Calculated properties

## ZnTe [F-43m], interstitial Pd, with the pure elements as reservoirs
rev-vdW-DF2 with HSE06 band edges results
remark: a lower state may be missing; not checked against measurements
formation energy ΔEf with the Fermi level at the center of the bandgap: 0.89 eV
most stable charge state with the Fermi level at midgap: 0.00 e

## 2H-molybdenum disulfide, vacancy-hydrogen pair (V_S–Hᵢ), 2H polytype, at the measured lattice, charge +1, atom: S with 3 Mo at 2.39 to 2.41 Å, 4.0 Å from the defect
DFT (r2SCAN) results
ground-state Bader charge of S: -0.59 e
Bader charge difference Δq of S (defective minus pristine crystal): 0.03 e

## Sr₄Sn₃O₁₀ [No. 14]
DD-PBE0 on r²SCAN+rVV10 geometries results
remark: the Ruddlesden-Popper cell can't hold tilts that may lower it
calculated band gap: 4.58 eV

## α-cristobalite SiO₂(101) with a single-silanol density of 4.9 nm⁻², reaction O-InMe2* + H2O2 → O-InMe(OMe)* + H2O (oxidant's insertion; following O-H* + InMe3 → O-InMe2* + CH4; the grafted In is bonded to one O and one OH of the surface), 1.63 nm² surface cell
rev-vdW-DF2//r²SCAN+rVV10 results
remark: not checked against measurements
E(pre-reaction complex) − E(surface) − E(gas-phase reactant): -0.80 eV
ΔE_rxn (separated reactants → separated products, best site found): -3.19 eV

## MeCp-precovered Ru(0001) (1.9 ligands/nm²) with adsorbed CH₂CH₂OH, 1.59 nm² surface supercell
r²SCAN+rVV10//rev-vdW-DF2 results
remark: the same calculation in rev-vdW-DF2 missed its lab check on clean surfaces
formation energy taking CH₄(g), H₂O(g) and H₂(g) as reference states: 1.51 eV

## amorphous In-Ga-Zn oxide (In:Ga:Zn = 3:1:1), mean spectrum of 8 random O atoms, defect-free, quenched sample 5, 1 eV broadening, energy scale calibrated to ZnO's measured peak
r²SCAN with a full core hole results
remark: such values missed their lab check; a learned potential made the glass
oxygen K-edge XAS onset (0.25 Mb cross-section threshold): 531.68 eV
normalized first moment of the O K-edge XAS spectrum over 528–548 eV: 538.34 eV
O K-edge NEXAFS peak position (1st of 2): 534.2 eV
hν at the 2nd of 2 O K-edge absorption maxima: 537.8 eV

## amorphous SiOₓ with x = 1.75 (modelled as Si40O70), reaction Si-Si + HCl → Si-Cl + H-Si of one molecule with one Si-Si bond, at one 2.34 Å bond picked as typical, with the attacked Si bonded to 3 O and 1 Si, and the leaving Si to 3 O and 1 Si at angles of 102°, 115° and 120° to the bond, before the molecule comes
r²SCAN+rVV10 results
remark: the glass is a bond-switching model
net charge on the attacked Si by Bader partitioning: 2.53 e
QTAIM charge of the leaving Si atom: 2.37 e

## gaseous SiMe3(NEt2), name: (diethylamino)trimethylsilane
G0W0@ωB97X-D3(BJ)//ωB97X-D3(BJ) results
binding energy of occupied level 13 counted down from the HOMO, degenerate levels counted once: 16.9 eV
binding energy of occupied level 14 counted down from the HOMO, degenerate levels counted once: 19.2 eV

## zircon-type hafnium silicate, boron-vacancy pair (BSi–VO), charge +2, spin 1/2, about Cs symmetry, nucleus: Hf with 7 O at 2.08 to 2.25 Å, 2.25 Å from the atom with the most spin
r²SCAN on HSE06 geometries results
N↑ − N↓ in the atom's Voronoi cell: -0.010 electrons

## 5-atom Re cluster on clean beta-phase Mo₂N(001)
DFT-PBEsol results
remark: the same calculation in r2SCAN+rVV10 missed its lab check; reactions weren't searched for, so a lower one may exist
energy of the configuration with broken surface bonds relative to the lowest-energy intact one: -1.98 eV

## diffusion of the interstitial Al along the Σ5 (310)[001] symmetric tilt grain boundary in rock-salt TiN
DFT-PBEsol results
remark: not checked against measurements
ΔE_seg (reference: same defect in bulk TiN, negative = segregation favored): -6.70 eV

## baddeleyite (zirconia), arsenic incorporated on the oxygen sublattice (AsO), O site with 3 Zr ligands, mean bond length 2.09 Å, net spin moment 0 μB when the charge is +3 and 1 μB when it is +2, metastable geometry at charge +3
DFT (r2SCAN) results
remark: it has rearranged away from the named sites; one charge is never the lowest (negative U); such values missed their lab check
full width at half maximum of the emission band at 0 K for electron capture at charge +3: 0.43 eV

## gas-phase reaction MoOClI₃ + HI → MoOI₄ + HCl
PBE0-D3(BJ)//ωB97X-D3(BJ) results
remark: the same calculation in ωB97M-V missed its lab check on activation energies; part of the path wasn't followed, so the barrier may be higher
activation enthalpy at 298 K relative to the separated reactants on the singlet surface: 26.6 kJ/mol

## gas-phase reaction Ru(OH)₂Cl₂ + H₂O → Ru(OH)₃Cl + HCl
ωB97X-D3(BJ) results
length of the new ruthenium–oxygen bond in the first reaction product: 1.82 Å
Mayer bond order between the newly bonded Ru and O atoms in the first product: 1.01
charge on Ru in the first product from Hirshfeld population analysis: 0.71 e
H–Cl internuclear separation for the new bond in the second-listed product: 1.28 Å
Mayer bond order (MBO) of the newly formed H–Cl bond in the second product: 0.99

## breaking of the Si-Ge bond in a cluster model of SiGe, Si(GeH₃)(OH)₂-GeH₃, on reaction with HF in the aqueous phase, 4 additional explicit water molecules, 1 M etchant, associative mechanism
LC-ωPBE-D3(BJ)/SMD//B3LYP-D4 results
remark: this method missed its lab check; ωB97M-V's barriers for Ge and SiGe are far above those from measured etch rates
maximum Gibbs energy rise from the reactants or any minimum to a later transition state at 25 °C: 69.1 kJ/mol
log10 of the pseudo-first-order Eyring rate constant per bond in s⁻¹ at 25 °C and 1 mol/L etchant: 0.7

## Al(CH₃)₃ adsorbate on gamma-TiAl(110) (Al termination) precovered with F at 17.5 nm⁻², 1.37 nm² surface supercell
r²SCAN+rVV10//rev-vdW-DF2 results
remark: the same calculation in rev-vdW-DF2 missed its lab check on clean surfaces; the surface itself rearranges; an adsorbed state may be short-lived; the layer has a lower arrangement that the search missed; the search may have missed a lower arrangement of the layer; may include a further rebuilding of the surface; the slab's lower magnetic state isn't used
binding energy to the surface (negative if bound): -0.90 eV

## CH₃CHO_ads on platinum (111)
detailed balance with unit sticking on r²SCAN+rVV10//rev-vdW-DF2 results
remark: the same calculation in rev-vdW-DF2 missed its lab check on binding energies
log10 k_des(200 °C) in s⁻¹: 8.9
log10 k_des(300 °C) in s⁻¹: 10.4
log10 k_des(400 °C) in s⁻¹: 11.5

## Si(OH)₃-F + H₃O⁺(aq) (acid hydrolysis, Si–F cleavage), no added explicit waters, c(etchant) = 1 mol dm⁻³, via an associative pathway
ωB97M-V/SMD//B3LYP-D4 results
remark: this method missed its lab check; with so few waters the separated reactants lie too high, so the etchant seems too reactive
ΔE_elec of the reactant complex vs. separated reactants: -33.3 kJ/mol
electronic energy of the first transition state (Si–O bond formation with hydrogen transfer) with respect to the isolated reactants: 14.4 kJ/mol
electronic energy ΔE of the addition intermediate referenced to the free reactants: -19.6 kJ/mol
electronic energy of the second transition state (Si–F bond breaking with hydrogen transfer) with respect to the isolated reactants: 106.8 kJ/mol
electronic energy of the exit-channel complex relative to the separated-reactant asymptote: 52.2 kJ/mol

## gas-phase abstraction step [Cu(dmap)2] + CH₃ → [Cu(CH₃N(CH₃)CHCH(CH₃)O)(dmap)] + CH₄, dmap: 1-dimethylamino-2-propoxide
transition-state theory with Eckart tunneling on ωB97M-V//ωB97X-D3(BJ) results
remark: not checked against measurements
log₁₀ reaction probability per collision (100 °C, high-pressure limit): -26.0
log₁₀ reaction probability per collision (200 °C, high-pressure limit): -21.5
log₁₀ reaction probability per collision (300 °C, high-pressure limit): -18.5
log₁₀ reaction probability per collision (400 °C, high-pressure limit): -16.4

## metathesis reaction Rh(CH₃)₂Cl + Al(CH₃)₃ → Rh(CH₃)₃ + Al(CH₃)₂Cl in the gas phase
ωB97X-D3(BJ) results
change in entropy from reactants to products at 298 K and 1 bar: -8.6 J/(mol K)
zero-point energy difference (products minus reactants): 2.9 kJ/mol

## reaction Rh(C2H4)2(acac)(g) + 7 NH3(g) → Rh(s) + 7 HCN(g) + 2 CO(g) + 29/2 H2(g), acac: acetylacetonate
optB88-vdW//rev-vdW-DF2 results
remark: this method missed its lab check, putting depositions too far uphill
ΔE_elec of reaction: 17.10 eV
free energy of reaction, ΔGr, at 200 °C and a partial pressure of 1 bar for each gas: 3.84 eV
free energy of reaction, ΔGr, at 300 °C and a partial pressure of 1 bar for each gas: 1.78 eV
free energy of reaction, ΔGr, at 400 °C and a partial pressure of 1 bar for each gas: -0.31 eV

## amorphous InGaZnO₄ generated with a cooling rate of 3 K/ps, O atom (bonded to 1 In, 1 Ga and 1 Zn; 3.99 Å from the defect) at an O vacancy with one H 2.1 Å away (charge -1; as H on metal; the missing O was bonded to 2 In, 1 Ga and 1 Zn; the metals nearest to the vacant site are In at 1.3 Å, In at 2.1 Å, Ga at 2.3 Å, Zn at 2.7 Å and Ga at 3.4 Å)
HSE06 on r²SCAN geometries results
remark: such values missed their lab check; a learned potential made the glass; metals trap two of the electrons, and in HSE06 such forms are almost never as stable as charge +1
¹⁷O quadrupole coupling constant (C_Q): 3.76 MHz

## amorphous In-Zn oxide (In:Zn = 1:3), O atom (bonded to 1 In and 3 Zn; 2.91 Å from the defect) at an O vacancy with one H 2.5 Å away (charge -1; as H on metal; the missing O was bonded to 1 In and 3 Zn; the metals nearest to the vacant site are Zn at 1.5 Å, Zn at 1.7 Å, In at 2.1 Å, Zn at 2.1 Å and Zn at 3.1 Å)
HSE06 on r²SCAN geometries results
remark: such values missed their lab check; a learned potential made the glass; it may ionize in a larger cell; metals trap two of the electrons, and in HSE06 such forms are almost never as stable as charge +1
¹⁷O quadrupole coupling constant (C_Q): 4.06 MHz

## Al₃Hf [No. 139], freestanding 0.56-nm-diameter nanowire oriented along the [110] direction, D0₂₂ structure, 8 atoms per repeat, Al₆Hf₂
RPBE on rescaled r²SCAN geometries results
remark: partly reconstructed from the ideal cut; functionals differ widely on its moments
density of states at the Fermi level: 0.541 states/(eV atom)